NiAl(110) with 1.1 Br per square nanometre adsorbed on its terrace, etch step *AlBr + *Br → AlBr2(g) (the Al is an adatom, and takes Br from the terrace), in-plane supercell area: 0.92 nm2 by r2SCAN+rVV10 (remark: the open-shell product is less sure) -> ZPE(separated products) − ZPE(reactants) -0.03 eV
free-standing (110) slab of tetragonal (P42/nmc) ZrO₂ with 6 cation layers, indices referred to a 3.6 × 3.6 × 5.2 Å cell, in-plane lattice parameters optimized, as-cut areas used, clean surfaces by r2SCAN+rVV10 (remark: not checked against measurements) -> average nearest-neighbour bond length in cation plane 1 counted inwards from the surface (mean of upper and lower faces) 2.073 Å, average nearest-neighbour bond length in cation plane 2 counted inwards from the surface (mean of upper and lower faces) 2.149 Å, average nearest-neighbour bond length in cation plane 3 counted inwards from the surface (mean of upper and lower faces) 2.159 Å